Calculated properties

[r²SCAN] NiCa₄Se₆ [R3̄c, rhombohedral]: volume = 24.3 Å³ per atom
[rev-vdW-DF2] C₈H₁₉AlCl₂N₂ [P2₁, monoclinic]: electron effective mass = 1.08 electron masses
[MS1] RhNi₅MnTa [Pmmm, orthorhombic], +0.8% uniaxial deformation along [010]: volume = 12.0 Å³ per atom
[PET-MAD-S 1.6 (machine-learned potential)] B₆NP₅ [Pmm2, orthorhombic] (remark: without LO-TO splitting): highest zone-center phonon = 926 cm⁻¹
[PET-MAD-S 1.6 (machine-learned potential)] Bi₃Ga₇As₂Sb₂ [R3m, rhombohedral]: volume = 28.5 Å³ per atom
[PET-MAD-S 1.6 (machine-learned potential)] Hf₄BC₃ [Pm3̄m, cubic], +2.4% uniaxial deformation along [111]: volume = 13.0 Å³ per atom
[DFT-LDA] VSiC₂ [P3m1, trigonal], -1% uniaxial deformation along [112̄0]: density of states within about 0.4 eV of the Fermi level = 0.387 states/eV per atom
[PBEsol+D3] Sn₃S₄Se₂, freestanding sheet: hole mass (harmonic mean over directions) = 0.403 m_e
[r²SCAN] ordered Mg₀.₂₅Hg₀.₇₅Se₀.₅Te₀.₅ [Cmm2, orthorhombic]: lattice constant a = 8.974 Å, lattice constant b = 8.982 Å, lattice constant c = 6.311 Å, density = 6.785 g/cm³, mean distance to the nearest neighbour = 2.685 Å
[MS1] Ba3Sr5Mg [Imm2], +1.5% biaxial strain in the (010) plane: calculated band gap = 0.00 eV
[HISS] Al₂Sc₃Y₃N₈ [R3m, rhombohedral], -1.5% uniaxial deformation along [11̄00]: calculated band gap = 1.56 eV
[TM] Ni₆Ti₂B [Fm3̄m, cubic]: volume = 11.1 Å³ per atom
[OFR2] PdZrBa₂O₆ [Fm3̄m, cubic] (remark: doubtful): electron effective mass = 0.37 electron masses
[SCAN+rVV10] AlCu₃Ru [I4mm, tetragonal], in the CoCu₃Al lattice: density of states within about 0.2 eV of the Fermi level = 0.660 states/eV per atom
[r²SCAN] W5Si3 [I4/mcm], -0.8% biaxial strain in the (110) plane: density of states within about 0.4 eV of the Fermi level = 0.518 states/eV per atom, energy relative to the unstrained cell = 3.101 meV/atom, mean in-plane stress, positive in tension = -4.456 GPa
[BEEF-vdW] MgSn2ZnTe4 [P2/m]: calculated band gap = 0.00 eV